Calculated properties

Si(111), with one CH3 on each top Si atom, etch step (*Si)3Si(CH3) + H2O(g) + H2O(g) → (*Si)3Si(OH) + CH4(g) + H2O(g) (H2O replacing CH3, with a second H2O as the proton's relay), 1.15 nm² cell / HSE06-D3(BJ)//r²SCAN+rVV10 (remark: its k-points omit Γ, so the gap may be too wide) / computed pre-reaction bandgap of the thin slab with surface states: 1.81 eV / E$_{HOMO}$ (slab, before reaction, vs. vacuum): -4.37 eV / vacuum-aligned LUMO level of the starting slab: -2.56 eV / computed transition-state bandgap of the thin slab with surface states: 1.78 eV / computed thin-slab E$_{gap}$ incl. surface states after reaction and desorption of any volatile product: 1.80 eV / position of the slab's highest occupied electronic level after the step and loss of any gaseous product (vacuum level set to zero): -4.41 eV
a-SiO$_{2}$ with 4.1 F atoms/nm², etch step (*O)2SiF2 + HF(g) + NH3(g) → (*O)SiF3 + *OH + NH3(g) (HF breaking the Si-O back bond, with NH3 as the proton's relay), at the silicon atom that originally has 1.56 and 1.58 Å Si-F bonds and 1.60 and 1.61 Å Si-O bonds, losing the 1.61 Å bond, 1.45 nm² per cell / r²SCAN+rVV10 (remark: one edge is a state of the slab's back; one patch of a glass that a learned potential made; one site of one small amorphous model; the saddle covers only a later part of the step; the surface is metastable, as it has a lower form) / computed transition-state bandgap of the thin slab with surface states: 6.23 eV